{"compound": "Sn₂S₃Se", "system": "2D form, both in-plane lattice constants changed by +2%", "method": "HSE06@PBE", "remark": "doubtful", "valence band maximum below the vacuum level [eV]": 6.89}
{"compound": "Al4TeSe2S", "system": "sheet", "method": "hybrid DFT (HSE06)", "remark": "doubtful", "valence band maximum below the vacuum level [eV]": 6.03}
{"compound": "Sb2Se3", "system": "sheet", "method": "HSE06@PBE", "valence band maximum below the vacuum level [eV]": 5.77}
{"compound": "PbCl₂", "system": "2D form", "method": "HSE06@PBE", "valence band maximum below the vacuum level [eV]": 8.05}